| Crystal | Symmetry | Case | Functional | Remark | Result |
|---|---|---|---|---|---|
| HfZrCSi | - | (110) film, about 12 Å thick (on the ordered crystal's own axes), with Ge for the outermost Si | GGA-PBEsol | - | DOS within ~0.2 eV of EF 0.225 states/eV per atom |
| orthorhombic Ir5Cr(110) | Amm2 | 3.4 Å slab | r²SCAN | - | DOS within ~0.2 eV of EF 1.066 states/eV per atom; spin polarisation in the vicinity of the Fermi level 7.49 %; max. atomic spin moment ms 3.103 Bohr magnetons |
| rhombohedral GaCu2PtSc4 | R-3m | - | GGA-PBEsol | - | DOS within ~0.2 eV of EF 0.739 states/eV per atom; Hill-averaged shear modulus GH 44.75 GPa; E_Hill 117.9 GPa; elastic constant C11 176.2 GPa; elastic constant C12 80.96 GPa; elastic constant C13 64.70 GPa |
| tetragonal Cu3Pt4W(100) | I4/mmm | 5.8 Å slab | GGA-PBEsol | - | DOS within ~0.2 eV of EF 0.813 states/eV per atom |
| monoclinic TaCaBa2O6(010) | C2/m | 11.9 Å slab | r²SCAN | - | DOS within ~0.2 eV of EF 0.969 states/eV per atom |
| TlSe-type InGaSe2 | I4/mcm | (100) surface, 12.2 Å film | HISS | - | DOS within ~0.2 eV of EF 0.100 states/eV per atom |
| hexagonal Au5Sc(10-10) | P-62m | 8.6 Å slab | HSE | - | DOS within ~0.2 eV of EF 0.263 states/eV per atom |
| monoclinic NiPS(001) | P2_1/c | 10.9 Å slab | r2SCAN+rVV10 | - | DOS within ~0.2 eV of EF 0.473 states/eV per atom |
| hexagonal GaNiV | P6_3/mmc | - | rMS-RPBEl | - | DOS within ~0.2 eV of EF 0.979 states/eV per atom |
| Ga2Mo2Hf | - | (100)-oriented slab, thickness ≈ 10 Å, indices referred to the ordered cell, Sn substituted for the outermost Ga | BEEF-vdW | - | DOS within ~0.2 eV of EF 0.759 states/eV per atom |
| Ca2AlSi | Amm2 | (010) surface, 11.1 Å film | HISS | - | DOS within ~0.2 eV of EF 0.293 states/eV per atom |
| orthorhombic Al2NiPd6(010) | Fmmm | 10.3 Å slab | rev-vdW-DF2 | - | DOS within ~0.2 eV of EF 0.724 states/eV per atom |
| hexagonal Ga4In3Ge2(10-10) | P-62m | 6.3 Å slab | SG4 | - | DOS within ~0.2 eV of EF 0.368 states/eV per atom |
| monoclinic Mo3Ta4(100) | C2/m | 15.2 Å slab | r²SCAN | - | DOS within ~0.2 eV of EF 0.732 states/eV per atom |
| monoclinic La5BaSb6(010) | C2/m | 20.8 Å slab | HSE | doubtful: the cells may differ in a second way, such as a distortion that only some of them made, so their differences needn't come from the stated change | DOS within ~0.2 eV of EF 0.250 states/eV per atom |
| monoclinic Pt2TaSSe5 | Cm | ultrathin sheet, 1-layer slab | SG4 | - | DOS within ~0.2 eV of EF 0.470 states/eV per atom |
| tetragonal Ni3PtFeMn | P4mm | - | HSEsol | - | DOS within ~0.2 eV of EF 0.366 states/eV per atom; spin polarisation in the vicinity of the Fermi level -38.29 %; max. atomic spin moment ms 3.893 Bohr magnetons |
| tetragonal ZnTiZr4(110) | P4/mmm | 8.7 Å slab | GGA-PBEsol | - | DOS within ~0.2 eV of EF 1.467 states/eV per atom |
| tetragonal TiZr4C5(110) | I4/mmm | 6.9 Å slab | HISS | - | DOS within ~0.2 eV of EF 0.064 states/eV per atom |
| tetragonal Sn6Rh4La(001) | I-42m | 14.4 Å slab | BLYP | - | DOS within ~0.2 eV of EF 0.569 states/eV per atom |
| Sc3Ga | P63/mmc | (0001) surface, 9.8 Å film | r2SCAN+SOC | - | DOS within ~0.2 eV of EF 1.439 states/eV per atom |
| Fe2Pd6Cu | Fmmm | (100) surface, 5.8 Å film | r²SCAN | - | DOS within ~0.2 eV of EF 0.583 states/eV per atom; max. atomic spin moment ms 3.615 Bohr magnetons |
| tetragonal In2PdRhLa(100) | P4/nmm | 9.1 Å slab | vdW-DF3-opt1 | - | DOS within ~0.2 eV of EF 0.623 states/eV per atom |
| tetragonal Rh2Mg2Sr(100) | P4/mbm | 11.6 Å slab | optB88-vdW | - | DOS within ~0.2 eV of EF 0.589 states/eV per atom |
| Mg3HfAu4 | P4/mmm | - | GGA-PBEsol | - | DOS within ~0.2 eV of EF 0.484 states/eV per atom |
| YPt5Al2 | I4/mmm | (100) surface, 10.2 Å film | r²SCAN | - | DOS within ~0.2 eV of EF 0.381 states/eV per atom |
| MoPt3Cu2 | P4/mmm | (101) surface, 10.7 Å film | r²SCAN | - | DOS within ~0.2 eV of EF 0.643 states/eV per atom |
| tetragonal Y2BaO2(100) | I4/mmm | 7.9 Å slab | r2SCAN+rVV10 | - | DOS within ~0.2 eV of EF 0.747 states/eV per atom |
| tetragonal AgAu2Mn(100) | I-4m2 | 6.0 Å slab | r²SCAN | - | DOS within ~0.2 eV of EF 0.435 states/eV per atom; max. atomic spin moment ms 4.560 Bohr magnetons |
| hexagonal Fe3RuY2(10-10) | P6_3/mmc | 4.4 Å slab | HSE | - | DOS within ~0.2 eV of EF 0.465 states/eV per atom; spin polarisation in the vicinity of the Fermi level 2.50 %; max. atomic spin moment ms 3.148 Bohr magnetons |
| hexagonal Ga3RhY3Si2 | P-62m | - | r2SCAN-L | - | DOS within ~0.2 eV of EF 0.248 states/eV per atom |
| hexagonal BiSn2Cu3(10-10) | P6_3/mmc | 3.6 Å slab | r2SCAN+SOC | - | DOS within ~0.2 eV of EF 0.480 states/eV per atom |